DFT results

the reaction CoF* → Co* + F* on Co(0001) by rev-vdW-DF2 → d$_{TS}$(Co-F), breaking bond 2.34 Å, abs(ν$_{imag}$) at the TS, rigid slab 133 cm⁻¹, total net Bader charge of the adsorbed species in the TS geometry -0.47 e, ZPE correction to E$_a$,fwd -0.02 eV